Computed values

At the PW91 level, Co2RhAl3 (space group P-3m1) shows a volume of 12.4 Å^3/atom.